Calculations on Sr on Hf's site next to W on Hf's site in monoclinic HfO2 [P21/c] (charge -2, spin 1, about C1 symmetry, nucleus: Sr with 7 O at 2.27 to 2.47 Å, part of the defect, 3.34 Å from the atom with the most spin) with r²SCAN on HSE06 geometries yield a ⁸⁷Sr quadrupolar coupling constant CQ of 51.5 MHz and a spin density integrated over the atom's Voronoi cell of 0.001 electrons.